DFT results

GGA-PBEsol run on SnTi2BaS6 (P4/mmm) (remark: doubtful) finished: DOS near EF (about ±0.2 eV) = 0.262 states/eV per atom
PBE+D3(BJ) run on Ga4TeSeS2 (P3m1), -1% (0001) biaxial strain (remark: without LO-TO splitting) finished: highest phonon wavenumber at q = 0 (without LO–TO splitting) = 335 1/cm